First-principles data

| compound | space group | case | theory | remark | highest zone-center phonon frequency [cm⁻¹] |
|---|---|---|---|---|---|
| Cd1 Mg2 O4 Zn1 | P-4m2 | -1% uniaxial strain parallel to [001] | PBEsol | without LO-TO splitting | 602 |
| Au4 Ba2 Ga1 In2 Zn1 | C222 | biaxially strained by -1% in the (001) plane | r2SCAN | without LO-TO splitting | 154 |